Calculated properties

Within rev-vdW-DF2//r2SCAN+rVV10, the reaction Ga* + BCl3(g) → [1 B in Ga's place]* + GaCl3(g) at a top Ga atom (originally bonded to 3 O) on bare β-Ga2O3(010) (1.37 nm² cell) (remark: not checked against measurements; the surface is metastable, as it has a lower form) is found to have a conversion reaction energy of -2.35 eV.
Within ωB97X-D3(BJ), an intermediate of the gas-phase reaction Hf(N(CH3)2)3Cp + cyclo[OSiH2OSiH2] → Hf(OSiH2OSiH2N(CH3)2)(N(CH3)2)2Cp (singlet, with both the old and the new bonds; second reactant: a molecular model of a siloxane ring of two Si; surface modeled: silica) is found to have a separation of the silicon and nitrogen atoms between which the reaction forms a bond of 1.92 angstrom and a MBO(Si–N) for the bond formed during the reaction of 0.67.